HSE run on La3YPd4O10 [Pm] (remark: doubtful: it includes the strain energy of another functional's geometry) finished: energy of mixing from La2Pd2O5 and Y2Pd2O5 in the P42/m structure = 6.190 meV/atom
HSE run on LaO5Pd2Y [Pm, #6] (remark: doubtful: it includes the strain energy of another functional's geometry) finished: energy of mixing from La2Pd2O5 and Y2Pd2O5 in the P42/m structure = 9.304 meV/atom